DFT-r2SCAN gives a Mg interstitial (Mg_i) in In2Al4O9 [P-3c1, trigonal] (remark: with one Al atom pushed out of its site) a voltage for one added Mg atom of -1.28 V and a volume that one added Mg atom takes up of 21.3 Å³. DFT-r2SCAN predicts that a Mg interstitial (Mg_i) in MnCuAs [Pnma, orthorhombic] (remark: may include the filling of a band) has a voltage for one added Mg atom of -0.92 V.